Simulation summary

## bare Cu(111) versus α-cristobalite SiO2(101) with 4.9 Si-H per nm², initial uptake of (cyclopentadienyl)tris(dimethylamido)hafnium with no inhibitor, gas-phase precursor at a pressure of 10 Pa
transition-state theory on r2SCAN+rVV10 (no better than guessing on published processes) results
remark: this method missed its lab check on sticking probabilities; first steps on ideal surfaces, not a film's selectivity; the limits are for a further step that takes 1 s or no time; this approach missed its lab check on selectivity; uptake on Cu(111) may be too high; uptake on H-terminated cristobalite may be too low
lower limit of log10 of the uptake rate on Cu(111) divided by that on cristobalite terminated with H at 150 °C: 10.4
lower limit of log10 of the uptake rate on Cu(111) divided by that on cristobalite terminated with H at 250 °C: 9.9
lower limit of log10 of the uptake rate on Cu(111) divided by that on cristobalite terminated with H at 350 °C: 9.0
upper limit of log₁₀ of R(Cu(111))/R(H-passivated cristobalite SiO₂) at T = 150 °C: 34.9
upper limit of log₁₀ of R(Cu(111))/R(H-passivated cristobalite SiO₂) at T = 250 °C: 29.7
upper limit of log₁₀ of R(Cu(111))/R(H-passivated cristobalite SiO₂) at T = 350 °C: 25.6